r2SCAN run on Mn₂Cr₃FeO₈ in R3̄m, #166, neutral Fe-on-Mn antisite, 28-atom simulation cell, with respect to the elemental phases (remark: doubtful: the run may have ended in a false, metastable or unconverged electronic or spin state) finished: formation energy = 1.58 eV